Computed values

Formula  Symmetry  System  Method  Result
CrVO4-type VPO4  -  -  r²SCAN+U  r.m.s. amplitude of vibration of vanadium parallel to the a axis at 298 K 0.067 Å; rms displacement u_rms of V along [010] at T = 298 K 0.062 Å; r.m.s. amplitude of thermal vibration of V along the c-axis at T = 298 K 0.059 Å; r.m.s. amplitude of vibration of phosphorus parallel to the a axis at 298 K 0.056 Å; rms displacement u_rms of P along [010] at T = 298 K 0.056 Å; r.m.s. amplitude of thermal vibration of P along the c-axis at T = 298 K 0.066 Å
Na3SbO4  P2/c, No. 13  300 K  r²SCAN  a-axis κph within one 100 nm crystallite 2.6 W m-1 K-1; κL along b in a single 100 nm grain 1.9 W m-1 K-1; intragranular κ_lat along the c axis (grain size 100 nm) 3.1 W m-1 K-1